Calculated properties

ωB97M-V//r2SCAN+rVV10 with a CCSD(T) cluster correction predicts that the etch step (*O)3Si(OH) + H2O(g) + H2O(g) → (*O)2Si(OH)2 + *OH + H2O(g) (H2O breaking the Si-O back bond, with a second H2O as the proton's relay) on amorphous SiO2 with an OH coverage of 4.1 nm⁻² (at a site where one Si atom starts bonded to O at 1.59, O at 1.61, O at 1.64, O at 1.65 Å, 1.45 nm² cell) (remark: not checked against measurements; a better way to the gas may need less; one patch of a glass that a learned potential made; one site of one small amorphous model; the surface is metastable, as it has a lower form) has an energy change on desorption of the gaseous product of 0.68 eV.